Y$_2$Te$_2$Se, sheet, bilayer, parallel stacking, Te over Y; DFT-HSE06; ionization energy: 6.21 eV
MoSeTe, sheet, 2L, θ = 180°, Te atop Se; DFT (LDA) (remark: doubtful); ionization energy: 5.74 eV
HfSSe, sheet, bilayer, parallel stacking, S over Se; PBE+D3(BJ) (remark: doubtful); ionization energy: 5.72 eV
PbBr$_2$, sheet, bilayer, one layer rotated by 180°, Br over deeper-lying Br; HSE06@PBE; ionization energy: 7.57 eV
CdF$_2$, sheet, 2L, θ = 180°, F atop F; SCAN; ionization energy: 9.26 eV
PtSSe, sheet, 2L, θ = 180°, Se atop Pt; DFT (LDA) (remark: doubtful); ionization energy: 6.10 eV
GeBrI, sheet, 2L, θ = 180°, I atop I; DFT (LDA) (remark: doubtful); ionization energy: 6.69 eV
ZrSeTe, sheet, 2L, θ = 0°, Te-over-hollow registry; HSEsol (remark: doubtful); ionization energy: 5.72 eV
BiSbSe$_2$Te, sheet; r²SCAN+D3(BJ); ionization energy: 5.80 eV
GeBiSbTe₄, sheet; DFT (LDA) (remark: doubtful); ionization energy: 5.42 eV
HfSe$_2$, sheet, 2L, θ = 180°, Se atop Hf; DFT (LDA); ionization energy: 6.39 eV
MoSe$_2$, sheet, 180°-twisted bilayer with Se in the hollow position; r²SCAN+rVV10; ionization energy: 5.30 eV
InTe, sheet; DFT-HSE06; ionization energy: 5.88 eV
Sb$_2$Se$_3$, sheet; PBE0@PBE; ionization energy: 6.00 eV
BiSbSTe$_2$, sheet; r²SCAN+rVV10 (remark: doubtful); ionization energy: 5.28 eV
WSSe, sheet, two layers, parallel, Se over W; vdW-DF (remark: doubtful); ionization energy: 5.93 eV